DFT results

According to r²SCAN (VASP), boron occupying the silicon site at a single Shockley fault with (3,1) stacking on the (0001) plane of SiC (P6_3mc, No. 186) (4H polytype, Zhdanov numbers counted towards the Si face, charge -1, relative to its hexagonal site in the bulk on the polar fault's lower-energy side) (remark: not checked against measurements; uncertain by about 0.005 eV from the potential step across the fault) has a site energy (0.9 Å from the fault's middle towards the anion face, in cubic stacking) of -0.014 eV, a site energy (1.6 Å from the fault's middle towards the cation face, in hexagonal stacking) of -0.053 eV, a site energy (3.5 Å from the fault's middle towards the anion face, in cubic stacking) of 0.045 eV, a site energy (4.1 Å from the fault's middle towards the cation face, in hexagonal stacking) of 0.002 eV and a site energy (13.5 Å from the fault's middle towards the anion face, in cubic stacking) of 0.048 eV.
According to r²SCAN (VASP), Sb on Ga's site at the antiphase boundary on (110) in GaSb (F-43m) (charge 0, relative to its site in the bulk) (remark: not checked against measurements; the reference site may not be converged) has a site energy (1.0 Å from the fault's middle, beside 1 Ga and 3 Sb) of -0.132 eV, a site energy (3.3 Å from the fault's middle, beside 4 Sb) of -0.073 eV and a site energy (5.4 Å from the fault's middle, beside 4 Sb) of 0.026 eV.
According to PBEsol on rescaled r²SCAN geometries (VASP), Zn_Ga at the (110) APB in GaP (F-43m, No. 216) (after sliding sideways from the ideal structure, charge -1, relative to its site in the bulk) (remark: not checked against measurements; the reference site may not be converged) has a site energy (0.9 Å from the fault's middle, beside 3 P and 1 Ga) of 0.200 eV and a site energy (2.9 Å from the fault's middle, beside 4 P) of -0.062 eV.
According to RPBE on rescaled r²SCAN geometries (VASP), silicon replacing aluminum at the intrinsic stacking fault on the (111) plane in Al (Fm-3m, No. 225) (relative to its site in the bulk) (remark: not checked against measurements) has a site energy (1.2 Å from the fault's middle, in hexagonal stacking) of -0.035 eV and a site energy (3.5 Å from the fault's middle, in cubic stacking) of -0.003 eV.
At the r²SCAN (VASP) level, silicon replacing ruthenium at the intrinsic stacking fault on the (111) plane in Ru (Fm-3m, No. 225) (relative to its site in the bulk) (remark: not checked against measurements; the reference site may not be converged) shows a site energy (1.1 Å from the fault's middle, in hexagonal stacking) of 0.266 eV, a site energy (3.2 Å from the fault's middle, in cubic stacking) of 0.110 eV, a site energy (5.4 Å from the fault's middle, in cubic stacking) of -0.047 eV and a site energy (9.8 Å from the fault's middle, in cubic stacking) of -0.033 eV.
According to HSE06 on r²SCAN geometries (VASP), the As vacancy at the intrinsic stacking fault on (111) in InAs (F-43m) (charge +1, relative to its site in the bulk on the polar fault's lower-energy side) (remark: not checked against measurements; uncertain by about 0.005 eV from the potential step across the fault) has a site energy (0.4 Å from the fault's middle towards the anion face, in hexagonal stacking) of -0.022 eV and a site energy (3.1 Å from the fault's middle towards the cation face, in hexagonal stacking) of -0.026 eV.
According to HSE06 on r²SCAN geometries (VASP), Mg_Ga at the (110) APB in GaAs (F-43m, No. 216) (after sliding sideways from the ideal structure, charge -1, relative to its site in the bulk) (remark: not checked against measurements; the reference site may not be converged) has a site energy (0.9 Å from the fault's middle, beside 1 Ga and 3 As) of 0.619 eV and a site energy (3.0 Å from the fault's middle, beside 4 As) of -0.099 eV.
According to HSE06 on r²SCAN geometries (VASP), Sn on Ge's site at the coherent twin boundary on (111) in Ge (Fd-3m) (charge 0, relative to its site in the bulk) (remark: not checked against measurements) has a site energy (1.2 Å from the fault's middle, in hexagonal stacking) of -0.029 eV and a site energy (2.1 Å from the fault's middle, in cubic stacking) of -0.012 eV.
At the HSE06 on r²SCAN geometries (VASP) level, As on P's site at the intrinsic stacking fault on (111) in InP (F-43m) (charge 0, relative to its site in the bulk) (remark: not checked against measurements) shows a site energy (0.4 Å from the fault's middle towards the anion face, in hexagonal stacking) of 0.001 eV and a site energy (3.0 Å from the fault's middle towards the cation face, in hexagonal stacking) of 0.000 eV.
According to HSE06 on r²SCAN geometries (VASP), thallium replacing aluminum at the intrinsic stacking fault on the (111) plane in AlSb (F-43m, No. 216) (charge 0, relative to its site in the bulk) (remark: not checked against measurements) has a site energy (0.5 Å from the fault's middle towards the cation face, in hexagonal stacking) of -0.013 eV and a site energy (3.1 Å from the fault's middle towards the anion face, in hexagonal stacking) of -0.016 eV.
At the RPBE on rescaled r²SCAN geometries (VASP) level, Ta replacing Sc at the coherent twin interface with (111) twin plane in Al3Sc (Pm-3m, No. 221) (a mirror twin, relative to its site in the bulk) (remark: not checked against measurements; the reference site may not be converged) shows a site energy (0.0 Å from the fault's middle, beside 12 Al) of 0.077 eV and a site energy (2.3 Å from the fault's middle, beside 12 Al) of 0.008 eV.
At the HSE06 on r²SCAN geometries (VASP) level, Sn replacing Si at the coherent twin interface with (111) twin plane in Si (Fd-3m, No. 227) (charge 0, relative to its site in the bulk) (remark: not checked against measurements) shows a site energy (1.2 Å from the fault's middle, in hexagonal stacking) of -0.050 eV and a site energy (2.0 Å from the fault's middle, in cubic stacking) of -0.014 eV.
At the HSE06 on r²SCAN geometries (VASP) level, sulfur replacing antimony at the intrinsic stacking fault on the (111) plane in InSb (F-43m, No. 216) (charge +1, relative to its site in the bulk on the polar fault's lower-energy side) (remark: not checked against measurements; the reference site may not be converged; uncertain by about 0.005 eV from the potential step across the fault) shows a site energy (0.5 Å from the fault's middle towards the anion face, in hexagonal stacking) of -0.018 eV and a site energy (3.3 Å from the fault's middle towards the cation face, in hexagonal stacking) of -0.008 eV.
At the r²SCAN (VASP) level, Sb on Ag's site at the coherent twin boundary on (111) in Ag (Fm-3m) (relative to its site in the bulk) (remark: not checked against measurements) shows a site energy (0.0 Å from the fault's middle, in hexagonal stacking) of -0.030 eV, a site energy (2.4 Å from the fault's middle, in cubic stacking) of -0.018 eV and a site energy (4.8 Å from the fault's middle, in cubic stacking) of -0.001 eV.
At the RPBE on rescaled r²SCAN geometries (VASP) level, arsenic replacing gold at the intrinsic stacking fault on the (111) plane in Au (Fm-3m, No. 225) (relative to its site in the bulk) (remark: not checked against measurements) shows a site energy (1.2 Å from the fault's middle, in hexagonal stacking) of -0.057 eV and a site energy (3.6 Å from the fault's middle, in cubic stacking) of -0.030 eV.
According to r²SCAN+rVV10 on rescaled PBEsol geometries, the Al solute atom at the (110) surface of Mo (Im-3m, No. 229) (unreconstructed, with the step along [1-11], on the vicinal (5 4 -1) surface with terraces 11.5 Å wide, one Al per 8.1 Å of step, relative to Al in place of a top-layer Mo atom in the terrace's middle) (remark: not checked against measurements) has a site energy (in place of a step-edge Mo atom) of -0.10 eV, a site energy (in place of a top-layer Mo atom at the step's foot) of 0.70 eV, a site energy (attached to the step as an adatom, with the extra Mo atom at the bulk's energy) of 0.26 eV and a site energy (as an adatom on the terrace, with the extra Mo atom at the bulk's energy) of 1.19 eV.
At the HSE06 on r²SCAN geometries (VASP) level, Sn on P's site at the intrinsic stacking fault on (111) in AlP (F-43m) (charge -1, relative to its site in the bulk on the polar fault's lower-energy side) (remark: not checked against measurements; uncertain by about 0.005 eV from the potential step across the fault) shows a site energy (0.4 Å from the fault's middle towards the anion face, in hexagonal stacking) of -0.013 eV, a site energy (2.8 Å from the fault's middle towards the cation face, in hexagonal stacking) of 0.036 eV and a site energy (3.6 Å from the fault's middle towards the anion face, in cubic stacking) of -0.018 eV.